Relaxed structures from a DFT study of these cases:
- solid Ga(C13H30N3S)(Me)2 (C13H30N3S has SMILES CC(C)(C)N=S(C)(=NC(C)(C)C)[N-]C(C)(C)C); molecular crystal, hypothetical packing copied from the Al analogue, an ordered model of a disordered crystal
- gaseous Ga(C13H30N3S)(Me)2 (C13H30N3S has SMILES CC(C)(C)N=S(C)(=NC(C)(C)C)[N-]C(C)(C)C); hypothetical packing copied from the Al analogue, an ordered model of a disordered crystal

They can include metastable forms, forms that only their symmetry keeps from distorting, and reference structures, such as a clean host or a free molecule. Many lattices were held, and may come from another functional.

The crystal (GaC15H36N3S), relaxed in rev-vdW-DF2 with the lattice free:
{"group": "P2_1/c", "cell": {"a": 10.498, "b": 16.297, "c": 23.211, "beta": 92.55}, "sites": [["C", "4e", 0.0196, 0.5939, 0.3618], ["C", "4e", 0.0286, 0.7198, 0.1229], ["C", "4e", 0.0393, 0.5244, 0.3183], ["C", "4e", 0.0628, 0.167, 0.763], ["C", "4e", 0.0634, 0.0312, 0.2309], ["C", "4e", 0.0818, 0.7022, 0.0635], ["C", "4e", 0.0836, 0.0435, 0.6029], ["C", "4e", 0.0952, 0.1707, 0.3712], ["C", "4e", 0.1088, 0.1959, 0.5992], ["C", "4e", 0.1278, 0.6926, 0.1701], ["C", "4e", 0.1446, 0.5693, 0.5278], ["C", "4e", 0.171, 0.5341, 0.2929], ["C", "4e", 0.1809, 0.1137, 0.6007], ["C", "4e", 0.227, 0.675, 0.8403], ["C", "4e", 0.2381, 0.1547, 0.956], ["C", "4e", 0.255, 0.1061, 0.5454], ["C", "4e", 0.2833, 0.6019, 0.6643], ["C", "4e", 0.3101, 0.1449, 0.9001], ["C", "4e", 0.3139, 0.2025, 0.2064], ["C", "4e", 0.37, 0.0335, 0.3188], ["C", "4e", 0.3757, 0.0604, 0.9017], ["C", "4e", 0.3828, 0.6933, 0.9753], ["C", "4e", 0.4076, 0.0363, 0.4253], ["C", "4e", 0.4119, 0.5672, 0.1377], ["C", "4e", 0.4124, 0.2119, 0.8971], ["C", "4e", 0.4256, 0.1451, 0.1222], ["C", "4e", 0.4276, 0.1043, 0.7389], ["C", "4e", 0.436, 0.2065, 0.1726], ["C", "4e", 0.45, 0.6825, 0.2868], ["C", "4e", 0.4682, 0.0145, 0.3684], ["Ga", "4e", 0.1316, 0.5972, 0.6101], ["Ga", "4e", 0.3828, 0.6695, 0.8918], ["H", "4e", 0.0152, 0.7245, 0.029], ["H", "4e", 0.0161, 0.0456, 0.5651], ["H", "4e", 0.024, 0.654, 0.3403], ["H", "4e", 0.0291, 0.0477, 0.6423], ["H", "4e", 0.0356, 0.1962, 0.5636], ["H", "4e", 0.0387, 0.6569, 0.7486], ["H", "4e", 0.0511, 0.5721, 0.5045], ["H", "4e", 0.0516, 0.5166, 0.7637], ["H", "4e", 0.0571, 0.0913, 0.2525], ["H", "4e", 0.0604, 0.2058, 0.6397], ["H", "4e", 0.0733, 0.1046, 0.3724], ["H", "4e", 0.0745, 0.0886, 0.1191], ["H", "4e", 0.0872, 0.2322, 0.7583], ["H", "4e", 0.0932, 0.5916, 0.3971], ["H", "4e", 0.0945, 0.7047, 0.2135], ["H", "4e", 0.0969, 0.6358, 0.0576], ["H", "4e", 0.1248, 0.1304, 0.7359], ["H", "4e", 0.133, 0.5161, 0.1034], ["H", "4e", 0.1412, 0.1836, 0.3304], ["H", "4e", 0.1469, 0.6263, 0.1668], ["H", "4e", 0.1588, 0.6268, 0.8516], ["H", "4e", 0.1594, 0.0252, 0.2143], ["H", "4e", 0.1624, 0.1083, 0.9588], ["H", "4e", 0.1648, 0.1844, 0.4066], ["H", "4e", 0.1739, 0.7334, 0.059], ["H", "4e", 0.1742, 0.2475, 0.5924], ["H", "4e", 0.1767, 0.5954, 0.2732], ["H", "4e", 0.1786, 0.7346, 0.8444], ["H", "4e", 0.184, 0.5072, 0.5227], ["H", "4e", 0.1873, 0.1093, 0.5077], ["H", "4e", 0.1873, 0.0112, 0.7589], ["H", "4e", 0.1944, 0.2157, 0.9595], ["H", "4e", 0.2095, 0.6127, 0.5074], ["H", "4e", 0.2183, 0.7257, 0.1656], ["H", "4e", 0.2303, 0.2234, 0.1805], ["H", "4e", 0.2479, 0.5288, 0.3263], ["H", "4e", 0.2512, 0.6667, 0.795], ["H", "4e", 0.2554, 0.6177, 0.7081], ["H", "4e", 0.2827, 0.5029, 0.8236], ["H", "4e", 0.2978, 0.1384, 0.219], ["H", "4e", 0.3061, 0.1465, 0.9932], ["H", "4e", 0.3062, 0.0112, 0.9087], ["H", "4e", 0.3066, 0.0475, 0.5436], ["H", "4e", 0.3207, 0.6499, 0.9972], ["H", "4e", 0.3215, 0.2391, 0.2464], ["H", "4e", 0.3216, 0.5012, 0.9314], ["H", "4e", 0.3246, 0.1562, 0.542], ["H", "4e", 0.3342, 0.5427, 0.6662], ["H", "4e", 0.3419, 0.1592, 0.0937], ["H", "4e", 0.344, 0.0991, 0.3194], ["H", "4e", 0.3442, 0.5583, 0.1006], ["H", "4e", 0.3468, 0.7443, 0.4831], ["H", "4e", 0.3508, 0.6486, 0.6499], ["H", "4e", 0.36, 0.1388, 0.7644], ["H", "4e", 0.3608, 0.6824, 0.31], ["H", "4e", 0.3617, 0.553, 0.1771], ["H", "4e", 0.3681, 0.2269, 0.3979], ["H", "4e", 0.3791, 0.1013, 0.4256], ["H", "4e", 0.4068, 0.0196, 0.2763], ["H", "4e", 0.412, 0.0384, 0.7459], ["H", "4e", 0.4163, 0.0818, 0.1384], ["H", "4e", 0.4233, 0.0485, 0.8612], ["H", "4e", 0.4388, 0.7259, 0.2504], ["H", "4e", 0.439, 0.6325, 0.1391], ["H", "4e", 0.4486, 0.0582, 0.9375], ["H", "4e", 0.4628, 0.2064, 0.8567], ["H", "4e", 0.4639, 0.6206, 0.269], ["H", "4e", 0.473, 0.6206, 0.7495], ["H", "4e", 0.4754, 0.0257, 0.462], ["H", "4e", 0.4796, 0.6882, 0.9951], ["H", "4e", 0.4826, 0.2073, 0.9337], ["H", "4e", 0.4889, 0.648, 0.4036], ["N", "4e", 0.0113, 0.6902, 0.6246], ["N", "4e", 0.023, 0.0528, 0.8511], ["N", "4e", 0.2314, 0.1541, 0.8456], ["N", "4e", 0.259, 0.1073, 0.6557], ["N", "4e", 0.4617, 0.2124, 0.6466], ["N", "4e", 0.4949, 0.5746, 0.8721], ["S", "4e", 0.0879, 0.1402, 0.8378], ["S", "4e", 0.4018, 0.1249, 0.6633]]}

A free molecule (15 C, 1 Ga, 36 H, 3 N and 1 S atoms), relaxed in rev-vdW-DF2:
56
pbc="F F F"
H -0.96 1.489 2.231
H -0.058 1.076 3.712
H -0.236 -0.127 2.406
H 2.22 -0.409 2.588
H 2.461 0.935 3.728
H 3.34 0.923 2.17
H 2.366 3.3 1.903
H 1.404 3.118 3.402
H 0.603 3.539 1.862
H 1.334 -3.059 1.443
H 2.189 -4.085 0.248
H 0.434 -3.803 0.095
H 3.268 -0.58 -0.614
H 3.818 -2.247 -0.325
H 3.08 -1.306 0.993
H 0.748 -2.933 -2.281
H 2.487 -3.296 -2.113
H 1.964 -1.675 -2.621
H -3.741 0.47 -0.407
H -3.987 2.231 -0.282
H -3.146 1.346 1.027
H -1.259 1.948 -2.836
H -2.925 2.488 -2.53
H -2.562 0.744 -2.652
H -1.277 3.032 0.801
H -2.048 3.808 -0.604
H -0.375 3.205 -0.719
H -1.984 -1.668 2.036
H -2.133 -3.267 1.261
H -3.433 -2.07 1.075
H -3 -1.875 -2.525
H -1.803 -3.179 -2.427
H -1.331 -1.59 -3.085
H 1.004 1.985 -2.11
H 0.636 0.329 -2.745
H 2.246 0.7 -2.002
N 1.328 1.33 0.53
N 0.523 -1.188 -0.238
N -1.1 0.487 -0.417
C -0.089 0.943 2.618
C 2.386 0.676 2.659
C 1.408 2.944 2.314
C 1.391 -3.337 0.38
C 3.033 -1.514 -0.082
C 1.717 -2.522 -1.964
C -3.285 1.412 -0.062
C -2.183 1.71 -2.287
C -1.368 2.999 -0.293
C 1.228 1.448 2.009
C 1.67 -2.095 -0.483
C -1.94 1.655 -0.765
C -2.34 -2.193 1.138
C -1.94 -2.091 -2.318
C 1.171 0.909 -1.982
Ga -1.462 -1.494 -0.487
S 0.508 0.422 -0.372

A free molecule (15 C, 1 Ga, 36 H, 3 N and 1 S atoms), relaxed in rev-vdW-DF2:
56
pbc="F F F"
H -0.897 1.019 2.273
H 0.078 0.658 3.725
H 0.049 -0.484 2.354
H 2.63 -0.369 2.353
H 2.605 0.828 3.671
H 3.432 1.207 2.131
H 0.305 3.283 2.083
H 2.082 3.327 1.989
H 1.278 2.893 3.527
H 0.558 -3.267 1.166
H 1.707 -2.097 1.852
H 2.312 -3.598 1.103
H 3.159 -0.605 0.146
H 3.135 -1.113 -1.566
H 3.783 -2.206 -0.328
H 1.436 -2.683 -2.435
H 0.455 -3.671 -1.321
H 2.219 -3.915 -1.4
H -3.741 0.504 -0.73
H -4.013 2.244 -0.454
H -3.268 1.237 0.826
H -1.104 2.234 -2.804
H -2.804 2.692 -2.574
H -2.371 0.98 -2.833
H -1.428 2.931 0.917
H -2.067 3.855 -0.466
H -0.387 3.257 -0.487
H -2.019 -1.779 1.787
H -2.207 -3.316 0.9
H -3.475 -2.078 0.8
H -2.95 -1.59 -2.848
H -1.851 -2.98 -2.752
H -1.234 -1.399 -3.295
H 1.011 2.119 -2.066
H 0.711 0.483 -2.789
H 2.28 0.861 -1.964
N 1.334 1.284 0.543
N 0.489 -1.159 -0.45
N -1.108 0.538 -0.491
C 0.049 0.583 2.625
C 2.56 0.704 2.577
C 1.226 2.796 2.431
C 1.549 -2.807 1.029
C 3.002 -1.456 -0.528
C 1.422 -3.157 -1.442
C -3.323 1.408 -0.26
C -2.054 1.916 -2.35
C -1.414 3.015 -0.179
C 1.26 1.313 2.025
C 1.622 -2.104 -0.338
C -1.928 1.723 -0.826
C -2.386 -2.23 0.854
C -1.922 -1.893 -2.592
C 1.2 1.042 -1.981
Ga -1.49 -1.429 -0.714
S 0.503 0.45 -0.424
